Formula, Space group, Theory, Calculated energy gap [eV]
Cd3S4Zn, #186, G0W0 with spin-orbit coupling, 2.65
SiAs12O20, I-4, HSEsol, 4.70